First-principles data

gaseous Mo(C2Me2)(CO)5, name: (2-butyne)pentacarbonylmolybdenum; G0W0@ωB97X-D3(BJ)//ωB97X-D3(BJ) (remark: not checked against measurements); negative of the energy of occupied level 19 relative to vacuum, counted from the highest, degenerate levels grouped 24.3 eV; negative of the energy of occupied level 20 relative to vacuum, counted from the highest, degenerate levels grouped 25.6 eV; negative of the energy of occupied level 21 relative to vacuum, counted from the highest, degenerate levels grouped 33.7 eV; negative of the energy of occupied level 22 relative to vacuum, counted from the highest, degenerate levels grouped 34.4 eV